crystal, space group, method, average volume per atom [Å3/atom]
C8H6N2O2Se4, P-1, r2SCAN+D3(BJ), 13.1